crystal, space group, functional, result
Zn8Au2Cu, C2/m, DFT-r2SCAN, wavelength (dip in reflectance) 520 nm; reflectance (dip in reflectance) 63 %
MnNiTe, F-43m, DFT-r2SCAN, net magnetic moment 1.67 μB/atom
RuFeY2Si2, P-4m2, DFT-r2SCAN, volume 18.5 Å³/atom
ZnCu2Sr, R3m, DFT-r2SCAN, colour CIELAB (L*) 84; colour CIELAB (a*) 4; colour CIELAB (b*) 10; colour CIELAB (C*) 10
Ga6Rh4Sr, P-6m2, DFT-r2SCAN, mean Bader charge (Sr) 1.37 e; mean Bader charge (Rh) -0.91 e; mean Bader charge (Ga) 0.38 e
C6H3Cl3O, P21/c, r²SCAN+rVV10, formation energy -0.24 eV/atom
NiCo3Y2, R-3m, DFT-r2SCAN, bulk modulus 112 GPa
Ga2Sc6ON, Fm-3m, DFT-r2SCAN, absorption of a small sphere in water (400 to 700 nm) 15 μm²/μm³; absorption of a small sphere in water (700 to 1350 nm) 3.1 μm²/μm³
Ga2Ir2Ca3, Pbcm, DFT-r2SCAN, formation energy -0.65 eV/atom
C11H12N4O3S, P-1, r²SCAN+rVV10, shear modulus 5.5 GPa; Young's modulus 14.9 GPa; Poisson ratio 0.36; density 1.59 g/cm³; hydrostatic bulk modulus 14.6 GPa; universal anisotropy index 3.4
Y3As2P, Fddd, DFT-r2SCAN, plasma frequency 1.65 eV; rms Fermi velocity 5.75 ×10⁵ m/s; resistivity times mean free path 108 ×10⁻¹⁶ Ω m²; lowest plasma frequency 1.61 eV; highest plasma frequency 1.73 eV; resistivity times mean free path along best axis 99.6 ×10⁻¹⁶ Ω m²
RbBaBr3, Pnma, r²SCAN+SOC, valence spin splitting 0.00 meV; valence spin splitting coefficient α 0.00 eV Å; conduction spin splitting 0.00 meV; conduction spin splitting coefficient α 0.00 eV Å
CaSr6Ba10, P-31m, DFT-r2SCAN, mean Bader basin volume (Ba) 59.3 Å³; mean Bader basin volume (Sr) 65.9 Å³; mean Bader basin volume (Ca) 83.8 Å³
ScMnLiF6, P-31c, r²SCAN+U, formation energy -3.58 eV/atom
Ru2Ca, Cmcm, DFT-r2SCAN, formation energy 0.07 eV/atom
Sn2CaSr, P4/mmm, DFT-r2SCAN, interband ε2 (0.5 eV) 20; interband ε2 (0.75 eV) 15; interband ε2 (1 eV) 17; interband ε2 (1.25 eV) 17; interband ε2 (1.5 eV) 13; interband ε2 (2 eV) 6.8
Co2SrSb2, I4/mmm, DFT-r2SCAN, interband ε2 (3 eV) 7.6; interband ε2 (5 eV) 7.3
Al3Au5La2, Ibam, DFT-r2SCAN, reflectance (450 nm) 49 %; reflectance (550 nm) 57 %; reflectance (633 nm) 64 %; reflectance (650 nm) 67 %
YPd2GaSi, P4/nmm, DFT-r2SCAN, mean Bader charge (Y) 1.80 e; mean Bader charge (Pd) -1.11 e; mean Bader charge (Ga) 0.14 e; mean Bader charge (Si) 0.28 e
GeAsSe, Pnna, r²SCAN+rVV10, bulk over shear modulus 1.61; longitudinal sound speed 3.22 km/s; transverse sound speed 1.88 km/s; mean sound speed 2.08 km/s; Debye temperature 210 K; minimum lattice thermal conductivity 0.45 W/(m K)
BiGaTe, Pm, r²SCAN+SOC, valence spin splitting 120 meV; valence spin splitting coefficient α 2.2 eV Å; conduction spin splitting 210 meV
MgAg4, Immm, DFT-r2SCAN, nearest neighbours (Ag–Ag) 2.88 Å; nearest neighbours (Mg–Ag) 2.89 Å
C8H10Br2N6Zn, P-1, r²SCAN+rVV10, formation energy -0.20 eV/atom
Ni3Mg5, C2/c, DFT-r2SCAN, states at the Fermi level per eV per atom of its element (Ni 3d) 0.42